Simulation summary

formula  case  theory  remark  reaction energy from total electronic energies [eV]  thermodynamic driving force as ΔG of reaction at 200 °C, each gas at 1 bar [eV]  thermodynamic driving force as ΔG of reaction at 300 °C, each gas at 1 bar [eV]  thermodynamic driving force as ΔG of reaction at 400 °C, each gas at 1 bar [eV]
the reaction Ru(CH2CHCH2)2(cod)(g) + 3 H2(g) → Ru(s) + 7 C2H4(g)  cod: 1,5-cyclooctadiene  optB88-vdW//rev-vdW-DF2  this method missed its lab check, putting depositions too far uphill  1.71  -1.50  -2.18  -2.84
MoF5 + 5/8 Si2H6 → Mo + 5/4 SiF4 + 15/8 H2 (solid Mo, all other species gaseous)  -  r²SCAN+rVV10//rev-vdW-DF2  this method missed its lab check, putting depositions too far uphill  -6.15  -6.64  -6.73  -6.83